A H_i center in Ag2GeSe2S in Cmc2_1, No. 36 was studied in r2SCAN+rVV10, against HSE06's band edges, where its deepest defect level measured from the nearest band edge equals 0.38 eV, its donor transition level below the conduction band minimum equals 0.38 eV, its acceptor level above the VBM equals 0.69 eV and its formation energy of interstitial H⁺ with the Fermi level at the valence band maximum equals 0.65 eV.